crystal; system; functional; remark; result
bare W(110) surface; "reaction Zr(NMe2)4 → C8H23N4Zr* + H* (by C-H scission; Zr(NMe2)4 = tetrakis(dimethylamido)zirconium) at a full inhibitor layer of butanethiol (bound by BuSH → C4H9* + S* + ½ H2; 2.7 per nm²), less one molecule per cell,, at a gas pressure of 10 Pa, in a 1.48 nm² simulation cell"; transition-state theory on rev-vdW-DF2//r2SCAN+rVV10; "not checked against measurements; from a constrained structure, not a true saddle; its electronic state is in doubt; other bonds change too; the top may be a constrained point on the way into the layer; with estimated vibrations"; "Arrhenius activation energy of the reaction from the adsorbed state (250 °C) 0.06 eV; log10 of the rate constant of the reaction from the adsorbed state in s⁻¹ (250 °C) 7.4"
non-crystalline Si₃N₄ with 4.3 surface NH₂ and 4.3 surface NH per square nanometer; "reaction N-H* + Hf(NMe2)4 → N-Hf(NMe2)3* + HNMe2 (Hf(NMe2)4 = tetrakis(dimethylamido)hafnium) at a full inhibitor layer of 1,2,4-triazole (bound by triazole + NH2* → C2H2N3* + NH3; 3.4 per nm²), less one molecule per cell,, at a gas pressure of 10 Pa, in a 1.16 nm² simulation cell"; transition-state theory on r2SCAN+rVV10; "not checked against measurements; its edge-sharing tetrahedra may be unusually reactive; one patch of a glass that a learned potential made; the slab has a lower form; with estimated vibrations"; "Arrhenius activation energy of the reaction from the adsorbed state (250 °C) 1.21 eV; log10 of the prefactor of the reaction from the adsorbed state in s⁻¹ (250 °C) 13.1; log10 of the rate constant of the reaction from the adsorbed state in s⁻¹ (250 °C) 1.5; log10 of the reaction probability per collision (250 °C) -8.9"
amorphous SiO2 with 4.1 OH per nm²; reaction O-H* + TaCl5 → O-TaCl4* + HCl, 1.45 nm² cell, gas at 10 Pa; transition-state theory on r2SCAN+rVV10; "this method missed its lab check on sticking probabilities; a lower path may exist; one patch of a glass that a learned potential made; the saddle may be that of another motion; the slab has a lower form"; "Arrhenius activation energy of the reaction from the adsorbed state (250 °C) 0.75 eV; log10 of the prefactor of the reaction from the adsorbed state in s⁻¹ (250 °C) 15.1; log10 of the rate constant of the reaction from the adsorbed state in s⁻¹ (250 °C) 7.8; log10 of the reverse rate constant in s⁻¹ (250 °C) 6.9; log10 of the reaction probability per collision (250 °C) 0.0"
bare Ru(0001) surface; "reaction [CH3O3S]* + Ru(tmm)(CO)3 → [CH3O3S]Ru(tmm)(CO)2* + CO (Ru(tmm)(CO)3 = tricarbonyl(trimethylenemethane)ruthenium) at a full inhibitor layer of methanesulfonic acid (bound by MeSO3H → CH3SO3* + ½ H2; 5.7 per nm²), less one molecule per cell,, at a gas pressure of 10 Pa, in a 1.57 nm² simulation cell"; transition-state theory on optB88-vdW//r2SCAN+rVV10; "not checked against measurements; with estimated vibrations"; "Arrhenius activation energy of the reaction from the adsorbed state (250 °C) 1.29 eV; log10 of the rate constant of the reaction from the adsorbed state in s⁻¹ (250 °C) 0.1; log10 of the reverse rate constant in s⁻¹ (250 °C) 7.5; Arrhenius activation energy of desorption of the gaseous product (250 °C) 0.49 eV; log10 of the rate constant of desorption of the gaseous product in s⁻¹ (250 °C) 9.9; log10 of the reaction probability per collision (250 °C) -11.0"
hydroxylated monoclinic ZrO₂ (1̄11) surface with a bridging OH density of 4.5 nm⁻²; "reaction O-H* + MoO2Cl2 → O-MoO2Cl* + HCl at a full inhibitor layer of bis(dimethylamino)dimethylsilane (bound by SiMe2(NMe2)2 + H* → SiC4H12N* + C2H7N; 2.3 per nm²), less one molecule per cell,, at a gas pressure of 10 Pa, in a 1.33 nm² simulation cell"; transition-state theory on optB88-vdW//r2SCAN+rVV10; "not checked against measurements; from a constrained structure, not a true saddle; the true top may be higher; with estimated vibrations"; "Arrhenius activation energy of the reaction from the adsorbed state (400 °C) 0.65 eV; log10 of the rate constant of the reaction from the adsorbed state in s⁻¹ (400 °C) 8.4; log10 of the reverse rate constant in s⁻¹ (400 °C) 8.6; log10 of the reaction probability per collision (400 °C) 0.0"
amorphous Al₂O₃ surface bearing 7.2 OH groups per nm²; "reaction [C4H9O3P]H* + Ru(EtCp)2 → [C4H9O3P]Ru(EtCp)* + EtCpH (Ru(EtCp)2 = bis(ethylcyclopentadienyl)ruthenium) at a full inhibitor layer of butylphosphonic acid (bound by BuPO3H2 + OH* → PC4H10O3* + H2O; 5.4 per nm²), less one molecule per cell,, at a gas pressure of 10 Pa, in a 1.11 nm² simulation cell"; transition-state theory on r2SCAN+rVV10; "not checked against measurements; one patch of a glass that a learned potential made; the reference layer relaxed to a lower form; the slab has a lower form; with estimated vibrations"; "Arrhenius activation energy of the reaction from the adsorbed state (250 °C) 2.29 eV; log10 of the prefactor of the reaction from the adsorbed state in s⁻¹ (250 °C) 11.9; log10 of the rate constant of the reaction from the adsorbed state in s⁻¹ (250 °C) -10.2; log10 of the reverse rate constant in s⁻¹ (250 °C) 5.7; Arrhenius activation energy of desorption of the gaseous product (250 °C) 0.64 eV; log10 of the prefactor of desorption of the gaseous product in s⁻¹ (250 °C) 16.9"
amorphous TiO2 with 4.1 OH per nm²; "reaction [C5H7O2]* + Ru(tmm)(CO)3 → [C5H7O2]Ru(tmm)(CO)2* + CO (Ru(tmm)(CO)3 = tricarbonyl(trimethylenemethane)ruthenium) at a full inhibitor layer of acetylacetone (enol) (bound by Hacac + OH* → C5H7O2* + H2O; 2.0 per nm²), 1.46 nm² cell, gas at 10 Pa"; transition-state theory on ωB97M-V//r2SCAN+rVV10; "not checked against measurements; one patch of a glass that a learned potential made; with estimated vibrations"; "Arrhenius activation energy of the reaction from the adsorbed state (250 °C) 1.65 eV; log10 of the rate constant of the reaction from the adsorbed state in s⁻¹ (250 °C) -3.1; log10 of the reverse rate constant in s⁻¹ (250 °C) 9.0; Arrhenius activation energy of desorption of the gaseous product (250 °C) 0.20 eV; log10 of the rate constant of desorption of the gaseous product in s⁻¹ (250 °C) 10.6; log10 of the reaction probability per collision (250 °C) -13.3"
bare Cu(111) surface; "reaction [C4H9O3P]H* + Hf(NMe2)4 → [C4H9O3P]Hf(NMe2)3* + HNMe2 (Hf(NMe2)4 = tetrakis(dimethylamido)hafnium) at a full inhibitor layer of butylphosphonic acid (bound by BuPO3H2 → PC4H10O3* + ½ H2; 5.4 per nm²), at a gas pressure of 10 Pa, in a 1.48 nm² simulation cell"; transition-state theory on rev-vdW-DF2//r2SCAN+rVV10; "not checked against measurements; from a constrained structure, not a true saddle; with estimated vibrations"; "Arrhenius activation energy of the reaction from the adsorbed state (250 °C) 2.89 eV; log10 of the rate constant of the reaction from the adsorbed state in s⁻¹ (250 °C) -18.0; log10 of the reaction probability per collision (250 °C) -33.5"
2×1-reconstructed Si(100) with both atoms of each dimer terminated by one H apiece; reaction Si-H* + GeCl4 → Si-Cl* + GeHCl3, at a gas pressure of 10 Pa, in a 1.18 nm² simulation cell; transition-state theory on optB88-vdW//r2SCAN+rVV10; r2SCAN+rVV10 missed its lab check on sticking probabilities; "Arrhenius activation energy of the reaction from the adsorbed state (250 °C) 1.20 eV; log10 of the rate constant of the reaction from the adsorbed state in s⁻¹ (250 °C) 0.9; log10 of the reverse rate constant in s⁻¹ (250 °C) -2.5; log10 of the reaction probability per collision (250 °C) -11.6"
H-terminated 4H-SiC(0001) (one H per surface Si atom); reaction Si-H* + MoOCl4 → Si-(MoOCl4·H)*, at a gas pressure of 10 Pa, in a 0.98 nm² simulation cell; transition-state theory on HSE06-D3(BJ)//r2SCAN+rVV10; "r2SCAN+rVV10 missed its lab check on sticking probabilities; an electron probably moves on adsorption; on the hexagonally stacked one of this polytype's two terraces"; "Arrhenius activation energy of the reaction from the adsorbed state (250 °C) 1.47 eV; log10 of the rate constant of the reaction from the adsorbed state in s⁻¹ (250 °C) -2.6; log10 of the forward rate per site in s⁻¹, ignoring the reverse reaction (250 °C) -9.8"
amorphous HfO₂ surface bearing 6.7 OH groups per nm²; "reaction O-H* + Hf(MeCp)2Me2 → O-Hf(MeCp)2Me* + CH4 (Hf(MeCp)2Me2 = dimethylbis(methylcyclopentadienyl)hafnium) at a full inhibitor layer of bis(dimethylamino)dimethylsilane (bound by SiMe2(NMe2)2 + H* → SiC4H12N* + C2H7N; 1.7 per nm²), less one molecule per cell,, at a gas pressure of 10 Pa, in a 1.19 nm² simulation cell"; transition-state theory on HSE06-D3(BJ)//r2SCAN+rVV10; "not checked against measurements; one patch of a glass that a learned potential made; with estimated vibrations"; "Arrhenius activation energy of the reaction from the adsorbed state (250 °C) 1.09 eV; log10 of the rate constant of the reaction from the adsorbed state in s⁻¹ (250 °C) 1.0; log10 of the reverse rate constant in s⁻¹ (250 °C) -9.1; Arrhenius activation energy of desorption of the gaseous product (250 °C) 0.19 eV; log10 of the rate constant of desorption of the gaseous product in s⁻¹ (250 °C) 11.1; log10 of the reaction probability per collision (250 °C) -2.9"
pristine TiN(100); "reaction triazole → C2H2N3* + H* (by N-H scission, on the surface's metal atoms; triazole = 1,2,4-triazole), at a gas pressure of 10 Pa, in a 1.16 nm² simulation cell"; transition-state theory on r2SCAN+rVV10; "this method missed its lab check on sticking probabilities; with estimated vibrations"; "Arrhenius activation energy of the reaction from the adsorbed state (250 °C) 0.89 eV; log10 of the prefactor of the reaction from the adsorbed state in s⁻¹ (250 °C) 12.9; log10 of the rate constant of the reaction from the adsorbed state in s⁻¹ (250 °C) 4.3; log10 of the reverse rate constant in s⁻¹ (250 °C) -2.8; log10 of the reaction probability per collision (250 °C) -2.5"
pristine C54-TiSi₂(001); "reaction [C4H9O3P]H* + HfCl4 → [C4H9O3P]HfCl3* + HCl at a full inhibitor layer of butylphosphonic acid (bound by BuPO3H2 → PC4H10O3* + H*; 3.8 per nm²), at a gas pressure of 10 Pa, in a 1.57 nm² simulation cell"; transition-state theory on rev-vdW-DF2//r2SCAN+rVV10; "not checked against measurements; the slab has a lower form; with estimated vibrations"; "Arrhenius activation energy of the reaction from the adsorbed state (250 °C) 0.58 eV; log10 of the rate constant of the reaction from the adsorbed state in s⁻¹ (250 °C) 7.5; log10 of the reaction probability per collision (250 °C) -0.8"
bare Mo(110) surface; "reaction SiH3(NiPr2) → SiH2(NiPr2)* + H* (SiH3(NiPr2) = (diisopropylamino)silane) at a full inhibitor layer of butanethiol (bound by BuSH → C4H9S* + ½ H2; 5.9 per nm²), at a gas pressure of 10 Pa, in a 1.54 nm² simulation cell"; transition-state theory on rev-vdW-DF2//r2SCAN+rVV10; "not checked against measurements; from a constrained structure, not a true saddle; the inhibitors move aside, over an unknown barrier; the top may be a constrained point on the way into the layer; with estimated vibrations"; "Arrhenius activation energy of the reaction from the adsorbed state (250 °C) 3.73 eV; log10 of the rate constant of the reaction from the adsorbed state in s⁻¹ (250 °C) -23.9; log10 of the reaction probability per collision (250 °C) -39.0"